Compound & Space group & System & Theory & Remark & Result \\
\hline
LaRh$_{2}$Si$_{2}$ & I4/mmm & r2SCAN structure & PBEsol + Boltzmann transport with a constant relaxation time & the same calculation in r2SCAN missed its lab check on Hall coefficients for a constant mean free path; a component's sign depends on the scattering that is assumed & normal Hall coefficient at 295 K (low field along a, negative for n-type conduction) 5.03 ×10⁻¹⁰ m³/C; low-field ordinary R$_{H}$ (295 K, H ∥ c) 1.87 ×10⁻¹⁰ m³/C; low-field ordinary Hall constant at 295 K, averaged over field directions (positive if hole-like) 3.98 ×10⁻¹⁰ m³/C \\
BaPtSb & P$\bar{6}$m2 & - & RPBE + Boltzmann transport with electron-phonon scattering & the same calculation in r2SCAN missed its lab check on Hall coefficients for a constant mean free path; without dispersion, so weakly bound layers or chains may lie too far apart; so anisotropic that a polycrystal's value can lie far from the mean & normal Hall coefficient at 295 K (low field along a, negative for n-type conduction) 4.02 ×10⁻¹⁰ m³/C; low-field ordinary R$_{H}$ (295 K, H ∥ c) 6.11 ×10⁻¹⁰ m³/C; low-field ordinary Hall constant at 295 K, averaged over field directions (positive if hole-like) 4.72 ×10⁻¹⁰ m³/C; phonon-limited μ$_{H}$ at 295 K (from directional averages) 8.8 cm² V⁻¹ s⁻¹ \\